DFT results

MACE-MPA-0 (machine-learned potential) run on Ta4W in R-3m finished: heat of formation = 0.0 eV per atom
r2SCAN+D3(BJ) run on Al3InAsSb3 in #8 finished: mean atomic volume = 29 Å3/atom
HISS+SOC run on Al3Pt2Ru2Ti in #99 finished: calculated energy band gap = 0.0 eV
DFT-PBEsol run on ZrPdSn in F-43m, +2% biaxial strain in the (111) plane finished: minimum optical phonon frequency ω_min at the Γ point (imaginary modes negative) = 166.8 cm^-1
rVV10 run on chlorogermane in #36, at a pressure of 4.5 GPa finished: calculated energy band gap = 4.1 eV
optB88-vdW run on Ag5MgSr in #119, +0.75% [001] uniaxial strain finished: DOS within ~0.2 eV of E_F = 0.381 states/eV per atom
TASK run on LiVCoAl in F-43m finished: directional harmonic mean hole mass ⟨1/m_h*⟩⁻¹ = 0.396 m_e
DFT (r2SCAN) run on ZnPb5MgTe7 in #160, at the lattice parameters of MgCd5ZnTe7 finished: average nearest-neighbor distance ⟨d_NN⟩ = 2.837 Å, mean distance between the lead site and the 4 closest atoms = 2.957 Å